{"compound": "ordered Mg0.25Cd0.25Zn0.5O", "space_group": "Pm, no. 6", "method": "PBE", "bulk modulus [GPa]": 114}
{"compound": "intermetallic W6Cr7", "space_group": "R-3m, no. 166", "method": "PET-OMat-S (machine-learned potential)", "bulk modulus [GPa]": 246}
{"compound": "intermetallic Nb2W2Mo", "space_group": "C2/m, no. 12", "method": "PET-MAD-S 1.6 (machine-learned potential)", "bulk modulus [GPa]": 173}
{"compound": "Ag", "lab value": "bulk modulus = 100 GPa (fcc)", "method": "PET-OMat-S (machine-learned potential)", "bulk modulus [GPa]": 87}
{"compound": "ordered LuAl0.5Ga0.5O3", "space_group": "R3, no. 146", "method": "PBEsol", "bulk modulus [GPa]": 162}
{"compound": "ordered InAs0.25Sb0.25P0.5", "space_group": "Amm2, no. 38", "method": "PBE", "bulk modulus [GPa]": 49}
{"compound": "ordered Sc0.5In0.5N", "space_group": "R-3m, no. 166", "method": "MACE-MPA-0+D3(BJ) (machine-learned potential)", "bulk modulus [GPa]": 180}
{"compound": "ordered ZnSe0.4Te0.6", "space_group": "R3m, no. 160", "method": "PBE", "bulk modulus [GPa]": 48}
{"compound": "niobium vanadium carbide NbVC", "space_group": "P3m1, no. 156", "method": "SevenNet-l3i5 (machine-learned potential)", "bulk modulus [GPa]": 212}
{"compound": "Cd2SiGeAs4", "space_group": "I-4", "method": "PBEsol", "bulk modulus [GPa]": 64}
{"compound": "ordered KI0.75Cl0.25", "space_group": "Im-3m, no. 229", "method": "PBEsol", "bulk modulus [GPa]": 16}
{"compound": "zinc indium selenide ZnIn2Se4", "space_group": "Aem2, no. 39", "method": "PET-MAD-S 1.6+D3(BJ) (machine-learned potential)", "bulk modulus [GPa]": 37}